{"compound": "Al3As2Sb", "space_group": "Imm2, no. 44", "method": "r2SCAN+rVV10", "density [g/cm^3]": 3.95, "ΔE vs. competing phases [meV/atom]": 22, "cohesive energy E_c [eV atom⁻¹]": 3.82}